PBEsol run on LiRh2NiC [P4/mmm] (remark: without LO-TO splitting) finished: ω_max(Γ) = 629 cm⁻¹
r²SCAN run on gallium phosphide (GaP) [P6̄m2, #187] finished: ρ_calc = 4.803 g/cm^3, ⟨dNN⟩ = 2.594 Å, lattice constant a = 3.596 Å, unit-cell parameter c = 3.108 Å, minimum nearest-neighbour distance for Ga = 2.594 Å; vs experiment: GaP (zincblende, F-43m): density 4138 kg/m³ (298 K)